Calculated properties

Task: estimate the rev-vdW-DF2 result for CH2C adsorbed on Ru(0001) (remark: this method missed its lab check).
Answer: formation energy (reference species: CH4(g), H2(g)) 1.32 eV

Task: estimate the rev-vdW-DF2 result for BH2 on Cl-precovered Mo(110) (8.9 Cl/nm²) (A = 1.12 nm²) (remark: this method missed its lab check on clean surfaces; the layer rearranges into a higher form than its reference, and a lower one may exist).
Answer: formation energy (reference species: BH3(g), H2(g)) -1.25 eV and coverage-induced change in adsorption energy from the clean surface (positive if weaker) 1.21 eV

Q: What does HSE give for substitutional N at the O site in amorphous InGaZnO4 quenched at 270 K/ps (site: O, original neighbors: Ga 1.87 Å, Ga 1.92 Å, In 2.18 Å, Zn 2.22 Å, Fermi level: CBM, reference states: ½N2 and ½O2) (remark: a learned potential made the glass; not checked against measurements, and a related check on crystals missed; a single hole may be bound too weakly; one site in one model; may include the glass's own relaxation)?
A: The formation energy of the defect in the 0 charge state is 4.84 eV.

Q: What does r²SCAN+rVV10//rev-vdW-DF2 give for CH on O-precovered Rh(111) (7.9 O/nm²) (A = 1.01 nm²) (remark: the same calculation in rev-vdW-DF2 missed its lab check on clean surfaces; the layer rearranges into a higher form than its reference, and a lower one may exist; the search may have missed a lower arrangement of the layer; the slab's lower magnetic state isn't used)?
A: The formation energy (reference species: CH4(g), H2(g)) is 1.46 eV and the coverage-induced change in adsorption energy from the clean surface (positive if weaker) is 0.87 eV.